SOGGA11 run on AlScCuAgS4 [I-4] (remark: doubtful: it includes the strain energy of another functional's geometry) finished: ΔE_mix vs. I-42m AgCuAl2S4 and I-42m AgCuSc2S4 = -11.06 meV per atom